DFT results

crystal & space group & theory & hole Fermi surface complexity factor (HSE06) & mh* in the lightest direction (HSE06) [mₑ] & largest eigenvalue of the HSE06 hole effective mass tensor [mₑ] & minimum vertical separation between the two highest valence bands near the VBM (HSE06) [eV] & assured p-type complexity factor at the HSE06 level & assured DOS mass md* for holes from HSE06 [mₑ] \\
\hline
CdRe2O8 & P-3m1 & HSE & 6.9 & 3.24 & 5.55 & 0.00 & 3.6 & 7.30 \\
RhSiSe & Pbca & HSE & 5.8 & 0.33 & 0.85 & 0.00 & 2.1 & 1.06 \\